Calculated properties

With optB88-vdW, we obtain for the (001) surface of Nb2VC2 (C2/m) (5.5 Å film) a work function Φ of 3.42 eV.